First-principles data

Task: estimate the r2SCAN result for an O atom (bonded to 1 In, 2 Ga and 1 Zn; 2.58 Å from the defect) at an O vacancy holding two H (charge +2; as one H on metal and a hydroxyl; the missing O was bonded to 2 In and 1 Ga; nearest metals Ga at 1.8 Å, In at 2.1 Å, In at 3.0 Å, Ga at 3.7 Å and Ga at 3.7 Å) in amorphous InGaZnO₄ (remark: such values missed their lab check; a learned potential made the glass; the sign means little, as η is near 1).
Answer: NQCC C_Q for ¹⁷O -3.74 MHz and EFG asymmetry parameter η 0.98